PBE gives the (110) surface of YAlSi (Cmcm) (14.9 Å film) a surface formation energy of 1.4 J/m^2.

LDA predicts that a Zn dopant on a Sr site (Zn_Sr) in NaCl-type SrTe (1 of 16 replaced) (remark: doubtful: it includes the strain energy of another functional's geometry) has a substitution energy of 4.6 eV.

rSCAN gives ordered PtSi0.25Ge0.75 (I4mm, No. 107) a near-Fermi-level density of states (DOS, window half-width ≈ 0.4 eV) of 0.185 states/eV per atom.

PBE+D3(BJ) predicts that a 2D slab of SnPtS4 (P2/m, No. 10) (3-layer stack) has a computed minimum direct band gap of 1.315 eV.

AM05 predicts that Fe3Ni2(100) surface (C2/m, No. 12) (11.3 Å thick) has a near-Fermi-level density of states (DOS, window half-width ≈ 0.2 eV) of 1.040 states/eV per atom, a near-EF spin polarization of -42.33 % and a largest local magnetic moment (spin contribution) of 2.611 μB.

HSE06 gives a (10-10)-oriented slab of K2RhF6 (~10 Å thick) a net spin moment of 0.1 μ_B/atom.

MACE-MPA-0+D3(BJ) (machine-learned potential) predicts that Ga3AlP3Sb (Cm) has a mean atomic volume of 22 Å^3/atom.

r2SCAN predicts that ordered Hf0.5Zr0.5N(001) surface (Pmmn, No. 59) (11.0 Å thick) (remark: doubtful: it includes the strain energy of another functional's geometry) has a surface formation energy of 2.2 J/m^2.

PBEsol gives a neutral Si vacancy (V_Si) in GeSi2O6 (C2, No. 5) (36-atom supercell) (remark: doubtful) a computed E_gap (HOMO-LUMO) of 0.378 eV.

r2SCAN gives a neutral Si vacancy (site 1 of 9) in Si3C (P3m1) (36-atom cell) a mean radial displacement of the defect's first coordination shell (positive outward) of -0.457 Å and a largest host-atom relaxation distance of 0.469 Å.

PBEsol predicts that NbSi3C4 (P3m1, No. 156) has a near-Fermi-level density of states (DOS, window half-width ≈ 0.4 eV) of 0.255 states/eV per atom.

PBEsol gives Fe2P-type Pt2Ge(10-10) surface (11.8 Å thick) an electron work function of 5.1 eV.